First-principles data

| compound | symmetry | method | surface energy [J/m²] |
|---|---|---|---|
| Sc2In3Ti6S16(10-14) slab | #160 | r2SCAN | 0.39 |